First-principles data

compound & system & method & V_avg (vs. Li, lower cutoff 1.5 V) [V] & Li storage capacity down to 1.5 V [mAh/g] & volume change on Li uptake down to 1.5 V [%] \\
\hline
monoclinic aluminum niobate & metal: Li, role: cathode & r2SCAN & 1.88 & 292 & -1 \\